DFT results

When MgPtAu$_{2}$O$_{4}$ [P2/m] is calculated with HSE06 with spin–orbit coupling, the undoped conductivity over relaxation time (best conducting, 600 K) is 0.0075 ×10¹⁸ per Ω m s, the undoped conductivity over relaxation time (best conducting, 900 K) is 0.16 ×10¹⁸ per Ω m s, the undoped conductivity over relaxation time (second, 600 K) is 0.0033 ×10¹⁸ per Ω m s, the undoped conductivity over relaxation time (second, 900 K) is 0.067 ×10¹⁸ per Ω m s, the undoped conductivity over relaxation time (third, 600 K) is 0.0017 ×10¹⁸ per Ω m s and the undoped conductivity over relaxation time (third, 900 K) is 0.035 ×10¹⁸ per Ω m s.

We ran DFT-r2SCAN on YF3 [P63/m] and found that its rms displacement along one axis at 298 K (Y) is 0.072 Å and its rms displacement along one axis at 298 K (F) is 0.090 Å.

We ran r2SCAN+rVV10 on K$_{2}$OsBr$_{6}$ (dipotassium hexabromoosmate) [I4/mmm] (remark: has imaginary modes; without LO-TO splitting) and found that its highest zone-center phonon is 230 cm⁻¹.

We ran DFT-r2SCAN on TaPtGa [F-43m] (at 300 K) and found that its frequency below which heat is carried (50%) is 74 cm-1 and its frequency below which heat is carried (90%) is 142 cm-1.

We ran DFT-r2SCAN on Ca$_{2}$ZrSnO$_{6}$ [R3] (remark: signs depend on the cell's orientation) and found that its piezoelectric strain coefficient (d11) is 0.2 pC/N, its piezoelectric strain coefficient (d14) is 0.9 pC/N, its piezoelectric strain coefficient (d15) is 6.7 pC/N, its piezoelectric strain coefficient (d22) is 0.5 pC/N, its piezoelectric strain coefficient (d31) is -3.5 pC/N and its piezoelectric strain coefficient (d33) is 13.4 pC/N.

We ran r2SCAN+U on Ba$_{3}$NiNb$_{2}$O$_{9}$ (barium nickel niobate) [P$\bar{3}$m1] and found that its isochoric specific heat at 298 K is 0.380 J/(g K).

We ran HSE06 with spin–orbit coupling on CaSn$_{5}$Te$_{6}$ [C2/m] and found that its undoped Seebeck coefficient (third, 300 K) is 6 μV/K, its undoped Seebeck coefficient (third, 600 K) is -3 μV/K and its undoped Seebeck coefficient (third, 900 K) is 100 μV/K.

We ran DFT-r2SCAN on MgGa2TeO6 [C2/c] and found that its isochoric specific heat at 298 K is 0.485 J/(g K).